Calculated properties

r²SCAN+rVV10 run on Rb2Cu2ZrSe4 (space group C2/m) finished: formation energy per atom = -1.2 eV per atom
r²SCAN+U+rVV10 run on Li2MnBr6 (space group P-31m) finished: formation energy per atom = -1.1 eV per atom
r²SCAN+rVV10 run on Cs6PtSb2 (space group R-3m) finished: formation energy per atom = -0.5 eV per atom
r²SCAN run on CaAuZn4 (space group Cmcm) finished: formation energy per atom = -0.3 eV per atom
r²SCAN run on CaMo2Ge2C (space group P4/mmm) finished: formation energy per atom = -0.3 eV per atom
r²SCAN+U run on NiNpMoO6 (space group P-31c) finished: formation energy per atom = -2.3 eV per atom
r²SCAN run on PdCm4O7 (space group P-1) finished: formation energy per atom = -3.0 eV per atom
r²SCAN run on La5MgSn3 (space group P63/mcm) finished: formation energy per atom = -0.7 eV per atom
r²SCAN run on CaAg3In2 (space group Cmcm) finished: formation energy per atom = -0.2 eV per atom
r²SCAN run on UNi2SiC (space group Cmcm) finished: formation energy per atom = -0.5 eV per atom
r²SCAN run on Ti4RuZn3 (space group P4/mmm) finished: formation energy per atom = -0.4 eV per atom
r²SCAN run on SmCrB4 (space group Pbam) finished: formation energy per atom = -0.6 eV per atom